gadolinium scandium oxide(001) surface in #62, 8.2 Å film | PBEsol | magnetic moment per atom: 1.40 Bohr magnetons per atom
YScInN3, (110)-oriented film, about 10 Å thick, with La for the outermost Y | PBE | VBM depth below vacuum: 2.90 eV